DFT results

compound	system	functional	remark	shift in As 3d5/2 core ionisation energy relative to arsenic attached to 3 H in AsH3 gas [eV]
bare Si0.5Ge0.5(100) slab with surface dimers buckled in a p(2 × 2) pattern	As atom (bonded to 3 H, and to Si of the surface) of intact adsorbed AsH3, coverage 0.82 per nm²	HSE06 ΔSCF on r2SCAN+rVV10 geometries	not checked against measurements; one random arrangement of the alloy; at best metastable, as a reacted form is lower	-0.44